First-principles data

We ran r2SCAN+rVV10 on a 3-atom Ir cluster on bare monoclinic WO3(001) (lowest flat-lying form) and found that its shortest Ir-Ir distance in the cluster is 2.33 angstrom, its min. distance to a surface oxygen atom is 1.91 angstrom, its cluster net charge from Bader analysis is 0.99 e, its ms of the cluster (Hirshfeld, net) is 1.9 Bohr magnetons and its E_adh, frozen free-cluster reference (positive = bound) is 5.72 eV.